Calculated properties

Calculations on the reaction H2S(g) → SH* + H* (dissociative adsorption; SH goes to the Al atom and H to the Sb atom) at two bonded surface atoms (bare Al and bare Sb) on clean AlSb(110) (1.61 nm² cell) with r²SCAN+rVV10 yield a Bader partial charge of the reacting antimony atom at the transition state of -1.09 e, a Bader partial charge of the reacting aluminum atom at the transition state of 1.90 e, a Bader partial charge of the reacting sulfur atom at the transition state of -0.57 e and a Bader partial charge of the reacting hydrogen atom at the transition state of -0.23 e.
With r²SCAN+rVV10, we obtain for the reaction Al(CH3)3(g) → Al(CH3)2* + CH3* (dissociative adsorption; Al(CH3)2 goes to the Sb atom and CH3 to the Ga atom) at two bonded surface atoms (bare Ga and bare Sb) on bare GaSb(110) surface (lateral cell area of 1.58 nm²) a Bader partial charge of the reacting antimony atom at the transition state of -0.88 e, a Bader partial charge of the reacting gallium atom at the transition state of 0.61 e, a Bader partial charge of the reacting aluminum atom at the transition state of 2.25 e and a Bader partial charge of the reacting carbon atom at the transition state of -0.47 e.